{"formula": "one Ir atom on defect-free freestanding single-layer 1T-PtSe₂", "xc": "RPBE on r²SCAN+rVV10 geometries", "remark": "the same calculation in r2SCAN+rVV10 missed its lab check; may not be converged", "penetration transition-state energy vs. free atom [eV]": -2.23}
{"formula": "gaseous ZnF", "case": "name: zinc monofluoride", "xc": "ωB97M-V//ωB97X-D3(BJ)", "Zn 4s character of the excess-electron orbital in the relaxed anion [%]": 77, "F 2p character of the excess-electron orbital in the relaxed anion [%]": 12, "residual weight of the relaxed anion's extra-electron orbital after projecting out the occupied free-atom shells [%]": 9, "root-mean-square radius of the excess electron's orbital at the optimized anion geometry [Å]": 1.9}
{"formula": "clean Mo(110)", "case": "reaction Mo(NtBu)2(NMe2)2 → Mo(NtBu)(NMe2)2* + NtBu* (Mo(NtBu)2(NMe2)2 = bis(tert-butylimido)bis(dimethylamido)molybdenum) at a full inhibitor layer of butanal (bound by butanal → C4H7O* + ½ H2; 5.9 per nm²), supercell area 1.54 nm², p_gas = 10 Pa", "xc": "transition-state theory on rev-vdW-DF2//r²SCAN+rVV10", "remark": "not checked against measurements; a structure isn't fully relaxed; a surface atom is drawn up, over an unknown barrier; from a constrained structure, not a true saddle; its electronic state is in doubt; the inhibitors move aside, over an unknown barrier; with estimated vibrations", "log10(k/s⁻¹) from the adsorbed state at 250 °C": -50.7}
{"formula": "wurtzite GaN", "case": "S substituting for N, net charge +1 e", "xc": "PBEsol (partly with r²SCAN force constants) + T-matrix", "remark": "not checked against measurements; the defect's scattering is probably a little low; a weak resonance can come from the cell's size", "frequency of resonant phonon scattering [THz]": 3.7}
{"formula": "gas-phase reaction AlH2(nPr) → AlH3 + propene", "xc": "ωB97M-V//PBE0-D3(BJ)", "remark": "this method missed its lab check; the saddle lies below the separated products", "enthalpy of activation, ΔH‡, at T = 298 K for one step [kJ/mol]": 105.4, "one-step activation free energy at 298 K and 1 bar [kJ/mol]": 111, "one-step activation free energy at 500 K and 1 bar [kJ/mol]": 114, "one-step activation free energy at 700 K and 1 bar [kJ/mol]": 117}
{"formula": "gaseous Si(NMe2)(OH)", "case": "name: (dimethylamido)(hydroxo)silicon", "xc": "binary-encounter-Bethe (BEB) theory on Hartree-Fock orbitals with an ωB97M-V threshold", "remark": "not checked against measurements", "maximum total ionisation cross section by electron impact [Å²]": 12.4, "electron energy at the peak of the ionisation cross section [eV]": 75}
{"formula": "TaF₂Cl₂⁻ + F dissociation channel of electron attachment to an isolated TaF₃Cl₂ molecule", "xc": "PBE0-D3(BJ)//ωB97X-D3(BJ)", "remark": "not checked against measurements", "thermochemical onset at 0 K [eV]": 3.80}
{"formula": "amorphous InGaZnO4", "case": "In atom (bonded to 5 O; 3.88 Å from the defect) at interstitial H (charge -1; as H on metal; nearest metals Ga at 1.6 Å, Zn at 1.8 Å, Zn at 2.9 Å, Ga at 3.1 Å and Zn at 3.5 Å)", "xc": "DFT-r2SCAN", "remark": "such values missed their lab check, which had only other elements; a learned potential made the glass; usually not the lowest form at this charge; includes a lasting rearrangement of the glass", "¹¹⁵In quadrupole coupling C_Q (eQV_zz/h) [MHz]": 249, "η (EFG)": 0.75}
{"formula": "B20 CoSi", "case": "As substituting for Si", "xc": "DFT-r2SCAN", "remark": "a doubtful electronic state; not checked against measurements", "diagonal component of the isotropic elastic dipole tensor, P_11 = P_22 = P_33 (positive for lattice expansion) [eV]": 4.7}
{"formula": "vasilite (Pd₁₆S₇)", "xc": "DFT-r2SCAN", "length of lattice vector a [Å]": 8.987, "experimental value": "a = 8.954 Å (cubic, X-ray diffraction)"}
{"formula": "β-Si₃N₄", "case": "B substituting for Si complexed with P substituting for Si, charge -1, spin 1/2, about C1 symmetry, nucleus: N with 1 B at 1.60 Å, 1 P at 1.67 Å and 1 Si at 1.76 Å, 1.67 Å from the atom with the most spin", "xc": "DFT-HSE06", "remark": "this charge is never the stable one", "N_p↑ − N_p↓ in the atom's PAW sphere [electrons]": 0.048}
{"formula": "one He atom on free-standing monolayer h-BN with a single B vacancy", "xc": "HSE06-D3(BJ) on r²SCAN+rVV10 geometries", "remark": "r2SCAN+rVV10 missed its lab check on the few such cases measured", "physisorption energy (negative if bound) [eV]": -0.019}